According to LDA, AlGaIn2AsN3 (Pm) has a mixing enthalpy with respect to Pm In2GaAlN4 and Pm In2GaAlAs4 of 90.17 meV per atom.